{"compound": "ordered CdS0.5Se0.5", "space_group": "Pmm2, no. 25", "system": "neutral vacant selenium site (site 1 of 3), pure-element reservoirs, 32-atom supercell", "method": "PBEsol", "formation energy [eV]": 2.57}
{"compound": "MnFe5Co6", "space_group": "Immm, no. 71", "system": "neutral vacant iron site (site 2 of 3), pure-element reservoirs, 24-atom supercell", "method": "r²SCAN+rVV10", "remark": "doubtful: it includes the strain energy of another functional's geometry", "formation energy [eV]": 3.43}
{"compound": "HfRuNiSi2", "space_group": "I-4m2", "system": "neutral Hf-on-Ru antisite, 25-atom cell, from the pure elements", "method": "PBEsol", "formation energy [eV]": 1.99}
{"compound": "LaPdCuZn", "space_group": "R3m", "system": "neutral Cu vacancy, 32-atom cell, from the pure elements", "method": "PBEsol", "formation energy [eV]": 0.48}
{"compound": "AlPS4", "space_group": "C2/m", "system": "neutral S vacancy (1-fold site), 48-atom cell, from the pure elements", "method": "vdW-DF2", "remark": "doubtful: it includes the strain energy of another functional's geometry", "formation energy [eV]": 1.43}
{"compound": "Pt2Ni3Sn4", "space_group": "P3m1, no. 156", "system": "neutral vacant nickel site (next to 2 Pt and 6 Sn), pure-element reservoirs, 36-atom supercell", "method": "PBEsol", "formation energy [eV]": 0.97}
{"compound": "TaW3SSe7", "space_group": "Pm", "system": "neutral Se interstitial, 24-atom cell, from the pure elements", "method": "HSE06", "remark": "doubtful: it includes the strain energy of another functional's geometry", "formation energy [eV]": 3.03}
{"compound": "Fe3Pd5", "space_group": "Cmmm, no. 65", "system": "neutral vacant palladium site (site 1 of 3), Fe-rich limit, 32-atom supercell", "method": "PET-OMat-S (machine-learned potential)", "formation energy [eV]": 1.42}
{"compound": "VCr3", "space_group": "Cmcm", "system": "neutral V vacancy, 32-atom cell, V-rich", "method": "PBEsol", "formation energy [eV]": 3.86}
{"compound": "V2Pd9Bi", "space_group": "P4/mmm, no. 123", "system": "neutral vacant palladium site (site 4 of 4), pure-element reservoirs, 24-atom supercell", "method": "AM05", "remark": "doubtful: it includes the strain energy of another functional's geometry", "formation energy [eV]": 1.61}
{"compound": "Ca2Au2AsSb", "space_group": "P3m1, no. 156", "system": "neutral vacant antimony site, pure-element reservoirs, 24-atom supercell", "method": "PBEsol", "formation energy [eV]": 1.32}
{"compound": "PbVAsO6", "space_group": "P312, no. 149", "system": "neutral interstitial vanadium, pure-element reservoirs, 27-atom supercell", "method": "r²SCAN+rVV10", "remark": "doubtful: the run may have ended in a false, metastable or unconverged electronic or spin state", "formation energy [eV]": -2.99}
{"compound": "MgPd3Au12", "space_group": "P4/mmm, no. 123", "system": "neutral vacant palladium site (site 1 of 2), pure-element reservoirs, 32-atom supercell", "method": "r2SCAN", "formation energy [eV]": 0.78}
{"compound": "Mg3AgIn12", "space_group": "P4/mmm, no. 123", "system": "neutral vacant magnesium site (site 1 of 2), pure-element reservoirs, 32-atom supercell", "method": "HSE06", "remark": "doubtful: it includes the strain energy of another functional's geometry", "formation energy [eV]": 0.45}
{"compound": "SrAu10Zn2", "space_group": "P-1, no. 2", "system": "neutral interstitial gold, pure-element reservoirs, 26-atom supercell", "method": "PBEsol", "formation energy [eV]": 1.46}
{"compound": "ordered Hf0.25Ti1.75N", "space_group": "Imm2, no. 44", "system": "neutral vacant nitrogen site (site 3 of 3), pure-element reservoirs, 36-atom supercell", "method": "PBEsol", "formation energy [eV]": 4.60}
{"compound": "PtCo7Si3Ge", "space_group": "Pm, no. 6", "system": "neutral vacant silicon site (site 2 of 3), pure-element reservoirs, 24-atom supercell", "method": "PET-OMat-S (machine-learned potential)", "formation energy [eV]": 2.98}
{"compound": "Mg3ZrAu2", "space_group": "Pmc21, no. 26", "system": "neutral gold-on-magnesium antisite defect (next to 5 Au, 4 Mg and 4 Zr), pure-element reservoirs, 24-atom supercell", "method": "PET-OMat-S (machine-learned potential)", "formation energy [eV]": -0.17}
{"compound": "HfTi2C2N", "space_group": "P3m1, no. 156", "system": "neutral nitrogen-on-carbon antisite defect (next to 6 Ti), pure-element reservoirs, 54-atom supercell", "method": "vdW-DF2", "remark": "doubtful: it includes the strain energy of another functional's geometry", "formation energy [eV]": -1.59}
{"compound": "Hf5S3Se5Te2", "space_group": "P3m1", "system": "neutral Se interstitial, 45-atom cell, from the pure elements", "method": "HSE06+D3(BJ)", "remark": "doubtful: it includes the strain energy of another functional's geometry", "formation energy [eV]": 1.43}
{"compound": "BaMgIn3", "space_group": "I4mm, no. 107", "system": "neutral interstitial carbon atom, pure-element reservoirs, 25-atom supercell", "method": "PBEsol", "formation energy [eV]": 2.91}
{"compound": "Hf3Fe2In", "space_group": "P4/mmm, no. 123", "system": "neutral hafnium-on-iron antisite defect, pure-element reservoirs, 24-atom supercell", "method": "PET-OMat-S (machine-learned potential)", "formation energy [eV]": 2.60}
{"compound": "Ru2IrSi3", "space_group": "P4/mmm, no. 123", "system": "neutral vacant ruthenium site, pure-element reservoirs, 24-atom supercell", "method": "r2SCAN", "formation energy [eV]": 1.50}
{"compound": "CaB2S4", "space_group": "Cc, no. 9", "system": "neutral vacant sulfur site (site 4 of 4), pure-element reservoirs, 42-atom supercell", "method": "N12", "remark": "doubtful: it includes the strain energy of another functional's geometry", "formation energy [eV]": 1.32}
{"compound": "Cs2GeBr6", "space_group": "Fm-3m, no. 225", "system": "neutral vacant germanium site, pure-element reservoirs, 36-atom supercell", "method": "BEEF-vdW", "remark": "doubtful: it includes the strain energy of another functional's geometry", "formation energy [eV]": 4.93}
{"compound": "TiTa3Nb2C3", "space_group": "P3m1, no. 156", "system": "neutral vacant titanium site, pure-element reservoirs, 36-atom supercell", "method": "r²SCAN+D3(BJ)-ATM", "formation energy [eV]": 5.47}
{"compound": "Ca3YNi8", "space_group": "Cm, no. 8", "system": "neutral yttrium-on-calcium antisite defect (next to 3 Ca, 12 Ni and 1 Y), pure-element reservoirs, 36-atom supercell", "method": "r2SCAN", "formation energy [eV]": -0.79}
{"compound": "ScCoP", "space_group": "Pnma", "system": "neutral H interstitial, 24-atom cell, from the pure elements", "method": "optB88-vdW", "remark": "doubtful: it includes the strain energy of another functional's geometry", "formation energy [eV]": 0.27}
{"compound": "Ag3SbF12", "space_group": "P-1, no. 2", "system": "neutral vacant fluorine site (site 6 of 6), pure-element reservoirs, 32-atom supercell", "method": "SevenNet-0+D3(BJ) (machine-learned potential)", "formation energy [eV]": 2.66}
{"compound": "In8PAs6Sb", "space_group": "Fmm2", "system": "neutral Sb-on-As antisite (site 2 of 2), 32-atom cell, from the pure elements", "method": "r2SCAN", "formation energy [eV]": 0.47}
{"compound": "Ga2PSb", "space_group": "P1", "system": "neutral Ga interstitial, 24-atom cell, from the pure elements", "method": "PBEsol", "remark": "doubtful", "formation energy [eV]": 1.81}
{"compound": "YbP", "space_group": "Fm-3m", "system": "neutral P interstitial, 32-atom cell, Yb-rich", "method": "PBEsol", "formation energy [eV]": 2.32}